Simulation summary

crystal & space group & method & hole effective mass m$_h$* at 5° from [010] [m0] & m* of holes at 17° from the a-axis [m0] & hole effective mass m$_h$* at 2° from the (001) normal [m0] \\
\hline
Sr2FeN2 & P-1 & r²SCAN & 1.7 & 6.2 & 30 \\